crystal  system  method  remark  binding energy (positive if bound) relative to interstitial H 5.2 Å into the amorphous Al2O3, Fermi level at the VBM of amorphous InGaZnO4 [eV]  Eb (positive if bound) vs. interstitial H 5.2 Å into amorphous Al2O3, EF at mid-gap of amorphous InGaZnO4 [eV]  binding energy (positive if bound) relative to interstitial H 5.2 Å into the amorphous Al2O3, Fermi level at the CBM of amorphous InGaZnO4 [eV]
substitutional La on an Al site with added H near the amorphous Al2O3/amorphous InGaZnO4 interface  1.1 Å into the amorphous Al2O3 from interface 1  HSE  one site in one model; includes a wider rearrangement of the stack; not checked against measurements  0.51  0.51  0.51